{"compound": "CdNiPt₂", "space_group": "C2/m", "method": "DFT (PBE)", "volume [Å³ per atom]": 16}
{"compound": "FePd₄", "space_group": "R3̄m", "system": "Fe-site Cr (CrFe), 14.3% Cr", "method": "DFT (PBE)", "lattice constant a [Å]": 2.772, "c [Å]": 33.48, "average distance from the impurity site to the 12 nearest atoms [Å]": 2.730, "per-atom volume change ΔV/V0 [%]": 0.256}
{"compound": "Al₅NbTi₂", "space_group": "Pmm2", "system": "neutral Nb-on-Al antisite (NbAl) (site 2 of 5), 32-atom cell", "method": "DFT (PBEsol)", "DOS within ~0.4 eV of EF [states/eV per atom]": 0.585}
{"compound": "Al₄S₂SeTe", "system": "2D slab", "method": "r2SCAN meta-GGA", "remark": "doubtful", "ionisation energy [eV]": 5.6}
{"compound": "LaOs₂Si₂", "space_group": "I4/mmm", "system": "(100) facet, 6.3 Å film", "method": "WC", "DOS within ~0.2 eV of EF [states/eV per atom]": 0.863}
{"compound": "Ge₄Si₃Sn₃", "space_group": "Cm", "method": "GFN1-xTB (tight binding)", "volume [Å³ per atom]": 26}
{"compound": "CHfNZr", "space_group": "R3m", "system": "(112̄0) facet, 6.5 Å film", "method": "DFT (PBEsol)", "E_surf [J m⁻²]": 3.3}
{"compound": "HfZrSe4", "space_group": "P21/m", "system": "sheet, 2 layers", "method": "DFT-LDA", "ionisation energy [eV]": 5.7}
{"compound": "Ga3PSb2", "space_group": "I-4m2", "system": "(100) surface, 8.5 Å film", "method": "DFT (PBE)", "E_surf [J m⁻²]": 0.5}
{"compound": "Al₂CoCu", "space_group": "Cmmm", "system": "(010) facet, 5.6 Å film", "method": "DFT (PBE)", "DOS within ~0.2 eV of EF [states/eV per atom]": 0.781}
{"compound": "LaY", "space_group": "R3m", "method": "DFT (PBE)", "enthalpy of formation [eV/atom]": 0.0}
{"compound": "Br₆FeNi₂", "space_group": "C2/m", "method": "PET-OMat-S (machine-learned potential)", "remark": "doubtful: it includes the strain energy of another functional's geometry", "enthalpy of formation [eV/atom]": -0.5}